Computed values

cesium copper oxide (CsCu3O2) (P-3m1, #164), temperature: 300
functional: Boltzmann equation in PET-MAD, on a structure that the potential relaxed and DFT didn't
mean lattice thermal conductivity at 300 K by the Boltzmann equation in a learned potential: 1.26 W/(m K)
lattice thermal conductivity in its best direction at 300 K by the Boltzmann equation in a learned potential: 1.59 W/(m K)
lattice thermal conductivity in its worst direction at 300 K by the Boltzmann equation in a learned potential: 0.60 W/(m K)
ratio of the best direction's lattice thermal conductivity to the worst's at 300 K by the Boltzmann equation in a learned potential: 2.63
mean lattice thermal conductivity with one isotope of each element at 300 K by the Boltzmann equation in a learned potential: 1.27 W/(m K)
mean width of the phonons, as a share of their frequency, at 300 K by the Boltzmann equation in a learned potential: 3.7 %

Po1 Sn1 Zr1 (P4/nmm, #129)
functional: DFT (r2SCAN)
net moment: 0.00 μB per atom